Calculated properties

Within rev-vdW-DF2, the dissociation step Zn(C$_2$H$_5$)(a) → Zn(a) + C$_2$H$_5$(a) on copper (111) is found to have a d$_{TS}$(Zn-C), breaking bond of 2.39 Å, an imaginary frequency of the transition state (magnitude, rigid slab) of 99 1/cm, a net charge on the adsorbate at the saddle point (Bader partitioning) of 0.02 e and a ZPE correction to E$_a$,fwd of -0.05 eV.